Calculations on a Zn atom (bonded to 6 O at 2.08 to 2.46 Å) in a-In–Ga–Zn–O with cation ratio In:Ga:Zn = 1:3:6 (undefected host, quenched structure no. 6) with LAK on r2SCAN geometries (remark: such values missed their lab check; a learned potential made the glass) yield a quadrupole coupling C_Q of ⁶⁷Zn of -14.8 MHz.
Calculations on a Zn atom (bonded to 5 O; 3.46 Å from the defect) at an O vacancy (charge 0; the missing O was bonded to 2 Ga and 1 Zn; nearest metals Ga at 1.5 Å, Ga at 1.5 Å, Zn at 2.0 Å, Ga at 2.9 Å and Zn at 3.5 Å) in a-In–Ga–Zn–O with cation ratio In:Ga:Zn = 1:3:2 with HSE06 on r2SCAN geometries (remark: such values missed their lab check; a learned potential made the glass; the sign means little, as η is near 1) yield a quadrupole coupling C_Q of ⁶⁷Zn of -17.6 MHz.
Calculations on a Zn atom (bonded to 4 O at 1.93 to 2.02 Å) in amorphous Ga-Zn oxide (Ga:Zn = 2:1) (defect-free, quenched sample 3) with r2SCAN with semicore states (remark: such values missed their lab check; a learned potential made the glass) yield a quadrupole coupling C_Q of ⁶⁷Zn of 24.9 MHz.
With LAK on r2SCAN geometries, we obtain for a Zn atom (bonded to 5 O; to 6 O without the defect; 2.33 Å from the defect) at an O vacancy (charge 0; the missing O was bonded to 4 Zn; nearest metals Zn at 1.4 Å, Zn at 1.6 Å, Zn at 1.7 Å, Zn at 2.3 Å and Zn at 3.1 Å) in amorphous indium zinc oxide with an atomic In:Zn ratio of 1:2 (remark: such values missed their lab check; a learned potential made the glass; the sign means little, as η is near 1) a quadrupole coupling C_Q of ⁶⁷Zn of -15.5 MHz.
With r2SCAN, we obtain for a Zn atom (bonded to 4 O; 3.60 Å from the defect) at an O vacancy holding one H (charge +1; as H on metal; the missing O was bonded to 1 In and 3 Zn; nearest metals Zn at 2.0 Å, Zn at 2.2 Å, In at 2.6 Å, Zn at 2.7 Å and Zn at 3.2 Å) in amorphous indium zinc oxide with an atomic In:Zn ratio of 1:5 (remark: such values missed their lab check; a learned potential made the glass) a quadrupole coupling C_Q of ⁶⁷Zn of 17.7 MHz and a field-gradient asymmetry η of 0.67.
Calculations on a Zn atom (bonded to 4 O; 3.78 Å from the defect) at an O vacancy holding one H (charge -1; as H on metal; the missing O was bonded to 2 In, 1 Ga and 1 Zn; nearest metals In at 2.0 Å, In at 2.2 Å, Zn at 2.5 Å, Ga at 3.0 Å and Zn at 3.1 Å) in a-In–Ga–Zn–O with cation ratio In:Ga:Zn = 2:1:3 with LAK on r2SCAN geometries (remark: such values missed their lab check; a learned potential made the glass; metals trap two of the electrons, and in HSE06 such forms are almost never as stable as charge +1) yield a quadrupole coupling C_Q of ⁶⁷Zn of 19.8 MHz.
Calculations on a Zn atom (bonded to 4 O; 3.78 Å from the defect) at interstitial H (charge -1; as H on metal; nearest metals Zn at 1.6 Å, Ga at 2.9 Å, In at 3.0 Å, Zn at 3.0 Å and In at 3.5 Å) in amorphous In-Ga-Zn oxide (In:Ga:Zn = 2:1:2) with HSE06 on r2SCAN geometries (remark: such values missed their lab check; a learned potential made the glass; usually not the lowest form at this charge) yield a quadrupole coupling C_Q of ⁶⁷Zn of -21.4 MHz.
Calculations on a Zn atom (bonded to 3 O and 1 H; to 4 O without the defect; 1.88 Å from the defect) at an O vacancy holding two H (charge 0; as two H on metals; the missing O was bonded to 1 Ga and 3 Zn; nearest metals Zn at 1.6 Å, Ga at 2.0 Å, Zn at 2.2 Å, Zn at 2.3 Å and Ga at 3.3 Å) in amorphous Ga-Zn oxide (Ga:Zn = 1:5) with HSE06 on r2SCAN geometries (remark: such values missed their lab check; a learned potential made the glass) yield a quadrupole coupling C_Q of ⁶⁷Zn of 27.0 MHz.
Calculations on a Zn atom (bonded to 5 O at 1.95 to 2.24 Å) in a-In–Ga–Zn–O with cation ratio In:Ga:Zn = 5:1:6 (undefected host, quenched structure no. 5) with LAK on r2SCAN geometries (remark: such values missed their lab check; a learned potential made the glass; the sign means little, as η is near 1) yield a quadrupole coupling C_Q of ⁶⁷Zn of 25.3 MHz.
With LAK on r2SCAN geometries, we obtain for a Zn atom (bonded to 4 O at 1.92 to 2.07 Å) in a-InGaZnO4 cooled at a rate of 3 × 10¹² K/s (undefected host, quenched structure no. 6) (remark: such values missed their lab check; a learned potential made the glass) a quadrupole coupling C_Q of ⁶⁷Zn of 22.1 MHz.
With r2SCAN with semicore states, we obtain for a Zn atom (bonded to 4 O at 1.94 to 2.14 Å) (the lower in coupling of 2 such) in amorphous gallium zinc oxide with an atomic Ga:Zn ratio of 1:1 (undefected host, quenched structure no. 4) (remark: such values missed their lab check; a learned potential made the glass) a quadrupole coupling C_Q of ⁶⁷Zn of 18.6 MHz.
With LAK on r2SCAN geometries, we obtain for a Zn atom (bonded to 3 O and 1 H; to 5 O without the defect; 1.74 Å from the defect) at an O vacancy with one H 3.5 Å away (charge -1; as H on metal; the missing O was bonded to 1 In and 3 Zn; the metals nearest to the vacant site are Zn at 1.5 Å, Zn at 2.0 Å, Zn at 2.1 Å, In at 2.1 Å and In at 3.5 Å) in amorphous indium zinc oxide with an atomic In:Zn ratio of 1:3 (remark: such values missed their lab check; a learned potential made the glass; it may ionize in a larger cell; metals trap two of the electrons, and in HSE06 such forms are almost never as stable as charge +1) a quadrupole coupling C_Q of ⁶⁷Zn of -15.7 MHz.
Calculations on a Zn atom (bonded to 4 O; to 5 O without the defect; 4.00 Å from the defect) at an O vacancy (charge 0; the missing O was bonded to 4 Zn; nearest metals Zn at 1.5 Å, Zn at 1.6 Å, Zn at 1.9 Å, Zn at 2.2 Å and Zn at 3.1 Å) in amorphous gallium zinc oxide with an atomic Ga:Zn ratio of 1:2 with LAK on r2SCAN geometries (remark: such values missed their lab check; a learned potential made the glass) yield a quadrupole coupling C_Q of ⁶⁷Zn of 39.4 MHz.
With r2SCAN, we obtain for a Zn atom (bonded to 4 O; 3.49 Å from the defect) at an O vacancy holding one H (charge +1; as H on metal; the missing O was bonded to 2 In and 2 Zn; nearest metals Zn at 1.7 Å, In at 2.2 Å, In at 2.5 Å, Zn at 2.7 Å and Ga at 3.2 Å) in a-In–Ga–Zn–O with cation ratio In:Ga:Zn = 1:1:2 (remark: such values missed their lab check; a learned potential made the glass) a quadrupole coupling C_Q of ⁶⁷Zn of -17.6 MHz and a field-gradient asymmetry η of 0.44.
With HSE06 on r2SCAN geometries, we obtain for a Zn atom (bonded to 4 O and 1 H; to 4 O without the defect; 1.73 Å from the defect) at an O vacancy holding one H (charge -1; as H on metal; the missing O was bonded to 2 In and 2 Zn; nearest metals In at 1.6 Å, In at 2.0 Å, Zn at 2.1 Å, Zn at 3.2 Å and Zn at 3.5 Å) in a-In–Ga–Zn–O with cation ratio In:Ga:Zn = 5:1:3 (remark: such values missed their lab check; a learned potential made the glass; metals trap two of the electrons, and in HSE06 such forms are almost never as stable as charge +1) a quadrupole coupling C_Q of ⁶⁷Zn of 21.8 MHz.
With LAK on r2SCAN geometries, we obtain for a Zn atom (bonded to 5 O at 1.86 to 2.39 Å) in amorphous indium zinc oxide with an atomic In:Zn ratio of 2:1 (undefected host, quenched structure no. 7) (remark: such values missed their lab check; a learned potential made the glass) a quadrupole coupling C_Q of ⁶⁷Zn of -31.3 MHz.